{"formula": "gaseous BeBr2", "case": "name: beryllium dibromide", "xc": "binary-encounter-Bethe (BEB) theory on Hartree-Fock orbitals with an ωB97M-V threshold", "remark": "this method missed its lab check", "total electron ionization (EI) cross-section maximum [Å²]": 9.56}
{"formula": "gaseous In(OiPr)3", "case": "name: triisopropoxoindium", "xc": "binary-encounter-Bethe (BEB) theory on Hartree-Fock orbitals with an ωB97M-V threshold", "remark": "this method missed its lab check", "total electron ionization (EI) cross-section maximum [Å²]": 32.4}